First-principles data

Compound; Space group; System; Theory; Remark; Result
oxidation of the Si-Si bond in the SiGeSn cluster model Si(SiH₃)(SnH₃)(OH)-SiH₃ by aqueous H₂O₂; -; 3 additional explicit water molecules, 1 M etchant, stepwise oxidation; B3LYP-D4/C-PCM; this method missed its lab check; increase in Gibbs energy at 25 °C across the pair of points setting the barrier in ωB97M-V 98.9 kJ/mol
low-cristobalite SiO₂ (101) facet terminated by single silanols at 4.9/nm²; -; "O atom (in C4H12NO3Si; bonded to H and O; donating an H bond to O) of the adsorbed product of the step O-SiH2(NEt2)* + O3 → O-SiH(NEt2)(OOOH)* (earlier: SiH2(NEt2)2 binds at O-H and loses NEt2 as HNEt2), adsorbed at a surface density of 0.61 × 10¹⁴ per cm²"; r2SCAN+rVV10; the product may have lower forms; "O–H bond length 0.98 Å; d_O-O 1.40 Å; length of the hydrogen bond donated to oxygen, measured between H and the acceptor 2.01 Å; height above the topmost non-hydrogen atom of the adsorbate-free surface 0.5 Å"
free-standing (101) slab of polar orthorhombic (Pca21) Hf₀.₅Zr₀.₅O₂ with 8 cation layers; -; [001] polar axis, Hf and Zr on alternating atomic planes, HCl adsorbed on both surfaces at 1 per 37 Å² each; r2SCAN+rVV10; "not checked against measurements; it may have no barrier to the lower form; only metastable"; cation interlayer relaxation Δd_7,8 vs. bulk (counted from the P+ surface) -6.7 %
In-Ga-Zn oxide (amorphous, 2:1:1 metal atomic ratio); -; "Ga atom (bonded to 4 O; to 5 O without the defect; 2.24 Å from the defect) at an O vacancy (charge 0; the missing O was bonded to 1 In and 2 Ga; nearest metals In at 1.6 Å, Ga at 1.7 Å, Ga at 2.2 Å, Zn at 3.4 Å and Zn at 3.5 Å)"; HSE06 on r2SCAN geometries; "such values missed their lab check; a learned potential made the glass"; ⁷¹Ga QCC (C_Q) 32.2 MHz
free-standing (111) slab of polar orthorhombic (Pca21) HfO₂ with 2 cation layers; -; polar axis along c, 4 O per surface replaced by 2 F each, per 45 Å² cell; r2SCAN+rVV10; "not checked against measurements; it may have no barrier to the lower form; only metastable; the k-mesh can miss a band edge"; "ionisation energy EI on the P+ side 9.51 eV; ionization potential of the negatively polarized surface 9.92 eV; Eea (positively polarised face) 4.55 eV; Eea (negatively polarised face) 4.97 eV; calculated band gap Eg (counting any surface states) 4.95 eV"
β-Ga₂O₃; C2/m, #12; complex of Li replacing Ga and Hf replacing Ga, charge +1, spin 1, on the Ga site with 4 O at a mean 1.84 Å and the Ga site with 6 O at a mean 2.00 Å, about C1 symmetry, nucleus: Hf with 6 O at 2.02 to 2.15 Å, part of the defect, 4.85 Å from the atom with the most spin; HSE06; the isotropic part lacks core polarization; "isotropic hyperfine coupling constant of ¹⁷⁷Hf -0.04 MHz; ¹⁷⁷Hf dipolar HFC A_dip (A∥ = A_iso + 2A_dip) 0.02 MHz"
layered hexagonal (held flat) Al0.67Sc0.33N with Hf on 8.33% of the cation sites and C on 8.33% of the anion sites; -; stress-free, one quasi-random Al28Sc16Hf4C4N44 cell; LDA; not checked against measurements; "unit-cell parameter a 3.446 Å; lattice constant c 4.321 Å"
corundum (Al₂O₃); -; complex of Hf replacing Al and Cl replacing O, lowest-energy configuration for each charge state; HSE06; not checked against measurements; "ΔV_rel (q = +1, EF = EV) 22.0 Å3; charge-state +1 relaxation volume, Fermi level pinned to the conduction band edge 30.2 Å3"
GaP; F-43m, #216; P recoil, single 39.1 eV recoil along [0.32 -0.48 1] in a 144-atom cell at 0 K, 4-fold Ga coordination, launched 26° from the vector to a bonded neighbour, initial line of flight passing 1.0 Å from the Ga atom 2.1 Å ahead; r2SCAN molecular dynamics; may be off, as a trajectory didn't conserve energy well; "E_kin of the PKA at 38.16 fs 12.49 eV; E_kin of the PKA at 58.14 fs 9.54 eV; E_kin of the PKA at 88.44 fs 0.59 eV; E_kin of the PKA at 130.88 fs 0.43 eV; E_kin of the PKA at 194.32 fs 0.20 eV; E_kin of the PKA at 289.85 fs 0.10 eV"
substitutional Ge at the Co site 1.9 Å below the Co/Si-terminated CoSi₂(110) surface; -; -; RPBE on rescaled rev-vdW-DF2 geometries; "the same calculation in rev-vdW-DF2 missed its lab check on pure metals; metastable, as a structure with a displaced host atom lies lower"; "E_f(Ge_Co) vs. solid Ge and FM bulk Co 2.31 eV; ΔE_seg (this site minus the equivalent site at 3.8 Å depth) -0.11 eV"
the aqueous cleavage of the Si-O bond of Si(OH)F2-OH by F⁻; -; 3 further explicit waters, etchant at 1 mol/L, associative path; ωB97M-V/SMD//B3LYP-D4; this method missed its lab check; "overall free-energy barrier ΔG‡ (25 °C, largest climb from the reactants or any earlier minimum) 81.3 kJ/mol; log10(k_Eyring/s⁻¹) per bond at 25 °C with 1 mol/L etchant -1.4; Eyring log(k2/M⁻¹ s⁻¹) per bond at 25 °C and infinite dilution 0.9"
the gas-phase protolysis Al(CH3)F2 + HF → AlF3 + CH4; -; -; ωB97X-D3(BJ); -; "length of the new aluminum–fluorine bond in the first reaction product 1.64 Å; BO_Mayer(Al–F) of the new bond in product 1 1.15; Hirshfeld partial charge on the Al atom of the first product 0.86 e; d(H–C) of the new bond in the second product 1.10 Å; Mayer bond order between the newly bonded H and C atoms in the second product 1.00"
amorphous Ga-Zn oxide (Ga:Zn = 1:5); -; "Zn atom (with a share of the trapped electrons; neighbours O at 2.00, 2.05 and 2.12 Å; nearest metal Zn at 2.61 Å; 1.41 Å from the defect) at an O vacancy (charge 0; the missing O was bonded to 1 Ga and 3 Zn; nearest metals Zn at 1.4 Å, Zn at 1.8 Å, Zn at 1.9 Å, Ga at 3.0 Å and Zn at 3.4 Å)"; HSE06 ΔSCF on r2SCAN geometries; "not checked against measurements; a learned potential made the glass; includes a lasting rearrangement of the glass"; Zn 2p BE shift vs. mean Zn BE of the defect-free film -0.28 eV
(100) surface of Si₀.₅Ge₀.₅ in the 2×1 reconstruction with one Cl at each end of every dimer; -; "etch step (*Si)GeCl3 + H(g) → *Si• + GeHCl3(g) (H• breaking the last Ge-Si back bond, from the Ge side; once the site has reacted with 2 Cl2), at a site with one Ge that starts bonded to Cl at 2.18, Cl at 2.18, Cl at 2.20, Cl at 2.77 and Si at 2.53 Å, whose 2.53 Å bond breaks, 1.22 nm² cell"; r2SCAN+rVV10; "includes the strain of a crowded layer; may include the relief of strain in an etched pit; one random arrangement of the alloy; other bonds change too"; zero-point correction ΔE_ZPE to the energy of reaction from isolated reactants to isolated products 0.20 eV
an O vacancy with added 2 F near the interface of Al2O3 on Si(001); -; 0.2 Å into the amorphous Al2O3 from interface 1, the upper (001) face of Si against Al2O3; HSE06; "one site in one model; shallow levels aren't counted"; thermodynamically stable charge state across the entire band gap of Si 0.00 e
the reactant complex of the gas-phase abstraction Ru(MeCp)2 + H → Ru(cyclo[C(CH2)CHCHCHCH])(MeCp) + H2; -; doublet; PBE0-D3(BJ)//ωB97X-D3(BJ); not checked against measurements; ΔH(298 K) relative to separated reactants -0.2 kJ/mol
Pd₂Si; P-62m, #189; Mo replacing Pd, lowest of the nonequivalent sites, elemental-reference or zero-vacancy-energy bounds for the rich limits, equilibrium with other compounds disregarded; RPBE on r2SCAN geometries; not checked against measurements; "Mo impurity formation energy in the Pd-rich limit, referenced to bulk Mo 1.67 eV; Mo impurity formation energy in the Si-rich limit, referenced to bulk Mo 0.68 eV"
AlN:Ga,La (12.5 and 12.5 cat%, respectively), layered hexagonal structure with the layers fixed flat; -; zero external stress, random alloy modelled by one Al₃₆Ga₆La₆N₄₈ SQS; PBEsol; not checked against measurements; energy referenced to the wurtzite polymorph 264.9 meV per formula unit
β-Si3N4(0001) with 6.0 NH2 and 6.0 NH per nm²; -; "reaction N-Ta(NtBu)(NEt2)2* + NH3 + NH3 → N-Ta(NtBu)(NH2)(NEt2)* + HNEt2 + NH3 (co-reactant's ligand exchange; following N-H* + Ta(NtBu)(NEt2)3 → N-Ta(NtBu)(NEt2)2* + HNEt2; the grafted Ta is bonded to one NH of the surface), 1.50 nm² cell"; rev-vdW-DF2//r2SCAN+rVV10; not checked against measurements; "joint adsorption energy of both molecules before reaction, negative if bound -0.79 eV; ΔE_rxn (separated reactants → separated products) 0.21 eV; reaction energy ΔE at the best site sampled, with reactants and products at infinite separation 0.13 eV; E(adsorbed products before desorption) − E(separated reactants) -0.14 eV; product desorption energy, both gaseous products 0.35 eV"
rhombohedral perovskite AlLaO₃; -; Au replacing La; DD-RSH-CAM; "spin-orbit coupling matters here, and is left out; less sure for a partly filled d or f shell; r2SCAN misplaces the host's 4f levels; a charge may not be stable; a lower state may be missing; the carriers may be the host's own; the host's gap may be too wide"; "double donor level (2+/+) above Ev 0.17 eV; double donor level (2+/+) below Ec 6.25 eV"
polar orthorhombic (Pca21) HfO2 with Mg on 3.12% of the cation sites and Ta on 6.25% of the cation sites; -; stress-free, one quasi-random Hf29Ta2MgO64 cell, uniform polarization reversal with the polar and spacer layers swapping roles; r2SCAN+rVV10; not checked against measurements; "polarization reversal barrier 79.3 meV per formula unit; energy of the switched state referenced to the as-built state, dopants staying on the same sites -1.2 meV per formula unit; spontaneous polarization Ps (half the switched charge along c) 53.9 μC/cm²"
anatase (TiO₂); -; N replacing O, total magnetic moment 1 μB for q = +4 and 2 μB for q = +3, metastable configuration at q = +4; HISS; "it has rearranged away from the named sites; one charge is never the lowest (negative U); the carrier changes its orbital on the way; one vibration describes it poorly; the host also self-traps holes; from an extrapolated curve; such barriers missed their lab check, and real ones can be far lower"; "classical thermal barrier for hole capture from the 1D configuration-coordinate model, starting charge state +3 0.00 eV; Eb (Marcus), hole capture, q = +3 0.04 eV"
ordered AlSb₀.₇₅As₀.₂₅; P-43m, #215; Ge replacing As, alloy with ordered site occupancies; HSE06; not checked against measurements; "highest stable defect charge state 0.00 e; lowest stable charge state -1 e"
amorphous oxide of Ga and Zn in the atomic ratio 1:2; -; "Zn atom (bonded to 4 O; 3.52 Å from the defect) at an O vacancy holding one H (charge +1; as H on metal; the missing O was bonded to 1 Ga and 2 Zn; nearest metals Ga at 1.7 Å, Zn at 2.0 Å, Zn at 2.1 Å, Ga at 3.0 Å and Zn at 3.4 Å)"; r2SCAN; "not checked against measurements; a learned potential made the glass; without the cell's charged background, about 0.2 eV higher per unit of positive charge; with the core hole its sign may differ"; "initial-state Zn 1s core-level binding energy shift relative to the Zn average in the defect-free film 0.09 eV; Zn 1s binding energy shift without final-state effects, relative to the same atom in the absence of the defect 0.07 eV"
stibnite Sb2S3; Pnma; Au on Sb's site, on the 4c site with 6 S neighbours at a mean 2.84 Å; r2SCAN+rVV10; -; "QTAIM charge of the Au atom with the defect in the +2 charge state 0.40 e; QTAIM charge of the Au atom with the defect in the 0 charge state 0.40 e; QTAIM charge of the Au atom with the defect in the -2 charge state 0.13 e"
NiSi; Pnma, #62; Nb randomly substituted for Ni, c = 12.0/100 per lattice site, or 24% relative to Ni sites only, static ions, directional average; LDA + Kubo-Greenwood on PBEsol geometries; "the lattice partly rebuilt itself on relaxing; a cell changed shape, which a film might not allow; not fully relaxed"; "residual resistivity ρ0 204 μΩ·cm; ρ_res/c (c = defect concentration) 17 μΩ cm per % of sites"
polar orthorhombic (Pca21) Hf₀.₇₅Zr₀.₂₅O₂ with Ti on 3.12% of the cation sites; -; zero external stress, random alloy modelled by one Hf₂₃Zr₈TiO₆₄ SQS; HSE06; not checked against measurements; calculated band gap Eg (counting any defect levels) 4.77 eV
amorphous oxide of In and Ga in the atomic ratio 2:1; -; "Ga atom (with a share of the trapped electrons; neighbours O at 1.85, 1.85 and 1.88 Å; nearest metal In at 2.64 Å; 2.77 Å from the defect) at interstitial H (charge -1; as a hydroxyl; nearest metals In at 2.5 Å, In at 2.7 Å, In at 2.7 Å, In at 2.7 Å and In at 2.8 Å)"; LAK on r2SCAN geometries; "such values missed their lab check; a learned potential made the glass; metals trap two of the electrons, and in HSE06 such forms are almost never as stable as charge +1; includes a lasting rearrangement of the glass"; "⁷¹Ga QCC (C_Q) 8.9 MHz; EFG asymmetry parameter η 0.64"
reaction MoO2(acac)2* → MoO(acac)2* + O* on Mo(321) precovered with 1.2 acac per nm²; -; 1.67 nm² cell, acac: acetylacetonate; RPBE//rev-vdW-DF2; "the saddle has no imaginary mode on a rigid slab; the clean surface was searched harder than the layer; it binds differently on the clean surface; the top lies below the separated reactants or products"; transition-state energy relative to that on the clean surface, both referenced to the gas phase 0.44 eV
MgO; -; Zn replacing Mg, charge +1, spin 1/2, about D2h symmetry, nucleus: O with 1 Zn at 2.02 Å and 5 Mg at 2.13 to 2.23 Å, with the most spin, mean of 2 alike; r2SCAN on HSE06 geometries; -; "¹⁷O CQ -5.67 MHz; integrated spin magnetization in the atom's Voronoi volume 0.201 electrons"
Sn on Ga's site with added H near the interface of amorphous Al2O3 on β-Ga2O3(-201); -; 0.5 Å into the β-Ga2O3 from interface 1; HSE06; one site in one model; integrated spin density in charge state 0 0.00 μ_B
gas-phase abstraction Rh(EtCp)(chd) + F → Rh(cyclo[C(CHCH3)CHCHCHCH])(chd) + HF; -; chd: 1,3-cyclohexadiene; PW6B95-D3(BJ)//ωB97X-D3(BJ); the same calculation in ωB97M-V missed its lab check on activation energies; enthalpy of the doublet transition state relative to the separated reactants at 298 K -160.1 kJ/mol